Calculated properties

Crystal & Space group & Case & Method & Remark & net spin moment [μ_B/atom] \\
\hline
Mn2FeAs & F-43m & - & r2SCAN & doubtful & 0.75 \\
AgCo & No. 166 & biaxially strained by -0.8% in the (0001) plane & PBEsol & - & 0.85 \\
AgPt₂Fe & No. 123 & in the unit cell of FePt₂Zn & LDA & - & 0.85 \\
ZnNi₄O₈ & No. 166 & - & HSE06 & - & 0.15 \\
Ti3Co2Cu2 & I4/mmm & at 3 GPa & AM05 & - & 0.06 \\
FeCoCl3I & P1 & - & HSE06 & - & 1.17 \\
Al₂Ni₅U & No. 139 & - & LDA & - & 0.13 \\
PuK₂Cl₆ & No. 164 & - & HSE06 & - & 0.44 \\
Fe₂MgBa₃O₉ & No. 164 & - & LDA & - & 0.00 \\
Al₄Pt₂V & No. 166 & uniaxially strained by +3% along [1-100] & HISS & not the ground state & 0.00 \\
PdNiFe₂ & No. 129 & - & PBEsol & - & 1.59 \\
CoV₄Nb & No. 216 & - & HSE06 & - & 0.49 \\